Calculated properties

## MgZnTe<sub>2</sub> (P-4m2), under biaxial strain of +2.4% in the (110) plane
SCAN results
theoretical band gap: 1.71 eV

## Zn<sub>2</sub>SeTe (P3m1), under biaxial strain of -0.5% in the (11-20) plane
PBEsol results
theoretical band gap: 0.49 eV
expt.: unstrained ZnSe0.5Te0.5 (alloy, F-43m): band gap 2.12 eV